[r2SCAN+rVV10 shifted to the HSE06 gap] monoclinic Ag1 Bi1 Cl4 in C2/c, no. 15: direct-transition absorption onset at α = 1 × 10⁴ cm⁻¹ = 4.24 eV, calculated E_onset − E_g = 0.07 eV, direct-transition absorption onset at α = 10 × 10⁴ cm⁻¹ = 4.36 eV, absorption coefficient at 589 nm from direct transitions = 0.00 per μm, maximum theoretical PV efficiency for a 0.5-micrometer-thick absorber (direct absorption only) = 0.0 %
[DFT-r2SCAN] hexagonal Cu1 Zn5 in P-62m, no. 189: mean atoms-in-molecules (AIM) basin volume for Cu = 13.4 Å^3, mean atoms-in-molecules (AIM) basin volume for Zn = 13.4 Å^3
[DFT-r2SCAN] Cu2MnSiSe4 in Pmn21: ΔE to next VB (same spin) = 0.05 eV
[r2SCAN+U+rVV10] tetragonal Br5 Fr2 Mn1 in I4mm, no. 107: distance between the nearest manganese and bromine atoms = 2.48 angstrom, distance between the nearest francium and bromine atoms = 3.77 angstrom
[r2SCAN shifted to the HSE06 gap] monoclinic Ac1 C1 O1 in C2/m, no. 12: direct-transition absorption onset at α = 1 × 10⁴ cm⁻¹ = 4.98 eV, calculated E_onset − E_g = 0.38 eV, direct-transition absorption onset at α = 10 × 10⁴ cm⁻¹ = 5.31 eV, absorption coefficient at 589 nm from direct transitions = 0.00 per μm, maximum theoretical PV efficiency for a 0.5-micrometer-thick absorber (direct absorption only) = 0.0 %
[r2SCAN shifted to the HSE06 gap] monoclinic Cd1 O4 Rb2 Th1 in P2/m, no. 10: direct-transition absorption onset at α = 1 × 10⁴ cm⁻¹ = 4.08 eV, calculated E_onset − E_g = 0.51 eV, direct-transition absorption onset at α = 10 × 10⁴ cm⁻¹ = 5.17 eV, absorption coefficient at 589 nm from direct transitions = 0.00 per μm, maximum theoretical PV efficiency for a 0.5-micrometer-thick absorber (direct absorption only) = 0.0 %
[DFT-r2SCAN] orthorhombic B6 Nb3 W2 in Cmmm, no. 65: ρλ along the worst axis = 14.9 ×10⁻¹⁶ Ω m²
[DFT-r2SCAN] cubic Ag1 Au1 Mn1 Zn1 in F-43m, no. 216: wavelength of the dip in R(λ) = 420 nm, reflectance at the local minimum of the reflection spectrum = 32 %
[DFT-HSE06] triclinic Ca4 Mn3 O12 Sb1 in P-1, no. 2: largest magnitude of the magnetisation integrated over one Mn-centred atomic sphere = 3.10 μ_B
[DFT-r2SCAN] orthorhombic B4 Nb3 V3 in Amm2, no. 38: second-order elastic constant C11 = 470 GPa, second-order elastic constant C12 = 142 GPa, second-order elastic constant C13 = 140 GPa, second-order elastic constant C22 = 504 GPa, second-order elastic constant C23 = 147 GPa, second-order elastic constant C33 = 479 GPa
[DFT-r2SCAN] rhombohedral As3 C1 Sc8 Te4 in R-3m, no. 166: compression modulus = 84 GPa
[r2SCAN+U] rhombohedral B2 Co1 O6 Si1 in R-3, no. 148: valence-band hole effective mass within the ab plane = 7.5 m_e, effective hole mass along the crystallographic c axis = 10 m_e
[DFT-HSE06] tetragonal B4 Ce1 Os4 in P4₂/n, no. 86: calculated band-gap energy = 0.00 eV
[DFT-r2SCAN] orthorhombic Al4 Co1 Mg1 in Pmma, no. 51: mean atoms-in-molecules (AIM) basin volume for Mg = 6.8 Å^3, mean atoms-in-molecules (AIM) basin volume for Co = 33.5 Å^3, mean atoms-in-molecules (AIM) basin volume for Al = 14.0 Å^3
[DFT-r2SCAN] Cu4Zn4Ga in I4/mmm: reflectance (λ = 450 nm) = 67 %, reflectance (λ = 550 nm) = 70 %, reflectance (λ = 633 nm) = 75 %, reflectance (λ = 650 nm) = 75 %
[DFT-r2SCAN] tetragonal Ni1 Rh1 Ti4 in P4/mmm, no. 123: partial DOS of Ti 3d states at E_F per eV and Ti atom = 0.56, partial DOS of Ni 3d states at E_F per eV and Ni atom = 0.47, partial DOS of Rh 4d states at E_F per eV and Rh atom = 0.24